Calculated properties

silicon (Si), boron–carbon complex (B_Si–C_i), charge +1, C3v symmetry by RPBE at r2SCAN's lattice (remark: the structure may be metastable in r2SCAN) => B–C bond length at the defect (64-site supercell, single k-point) 1.433 angstrom
reaction MoBr2(CO)4⁺(g) → MoBr(CO)4(g) + Br⁺(g) by ωB97M-V//ωB97X-D3(BJ) (remark: not checked against measurements) => dissociation energy at 0 K 6.38 eV
β-phase Si3N4(0001) with surface group densities of 6.0 nm⁻² (NH2) and 6.0 nm⁻² (NH), reaction N-H* + GaMe3 → N-GaMe2* + CH4 (first ligand exchange), 1.50 nm² cell by transition-state theory on rev-vdW-DF2//r2SCAN+rVV10 (remark: r2SCAN+rVV10 missed its lab check on barriers) => decadic logarithm of the rate per available site in 1/s, from the gas phase over the barrier, at 1 Torr and 100 °C -6.1, decadic logarithm of the rate per available site in 1/s, from the gas phase over the barrier, at 1 Torr and 200 °C -5.0, decadic logarithm of the rate per available site in 1/s, from the gas phase over the barrier, at 1 Torr and 300 °C -4.3, decadic logarithm of the rate per available site in 1/s, from the gas phase over the barrier, at 1 Torr and 400 °C -3.7, log10(k/s⁻¹) from the adsorbed state at 100 °C -3.5, log10(k/s⁻¹) from the adsorbed state at 200 °C -0.1
clean (0001) surface of ruthenium, (cyclopentadienyl)tris(dimethylamido)hafnium adsorbed on a full inhibitor layer of HCOOH (bound by HCOOH → CHO2* + ½ H2; 7.6 per nm²), less one molecule per cell,, 1.57 nm² cell, gas at 10 Pa by transition-state theory on r2SCAN+rVV10 (remark: not checked against measurements; with estimated vibrations) => log10 of the equilibrium fractional coverage by the intact molecule at 250 °C, ignoring reactions -5.6
an N dangling bond (backed by three Ga) with added H near the interface of Al2O3 on GaN(0001), 1.3 Å into the GaN from interface 2, the N face, (000-1), of GaN against Al2O3 by DFT-HSE06 (remark: one site in one model) => net spin moment, q = 0 0.00 μ_B
polar orthorhombic (Pca21) ZrO2 with Gd on 12.5% of the cation sites and Ta on 12.5% of the cation sites, stress-free, one quasi-random Zr24Gd4Ta4O64 cell, uniform polarization reversal with the polar and spacer layers swapping roles by DFT-r2SCAN (remark: not checked against measurements) => energy barrier to polarisation reversal, ΔE_b 21.3 meV per formula unit, energy of the switched state relative to the initial state, with the dopant sites unchanged -9.1 meV per formula unit, P_s = ΔP/2 along the c axis 48.8 μC/cm2
cubic hafnium nitride (HfN) (Fm-3m, no. 225), zinc atom occupying a hafnium lattice site, rich limits set by the pure elements or spontaneous vacancies, ignoring other compounds by DFT-r2SCAN (remark: not checked against measurements) => defect formation energy of dissolved Zn, Hf-rich chemical potentials, bulk Zn reference 2.74 eV, defect formation energy of dissolved Zn, N-rich chemical potentials, bulk Zn reference 1.85 eV
gaseous bis(acetylacetonato)platinum (Pt(acac)2), Pt atom (bonded to 4 O), isolated molecule by HSE06 ΔSCF on r2SCAN+rVV10 geometries (remark: its lab check passed, but lacked some of these elements; its calibration, in a metal, may not carry over; less sure for a transition metal in a compound) => vacuum-referenced Pt 4f7/2 core-level binding energy calibrated against one experimental peak 78.45 eV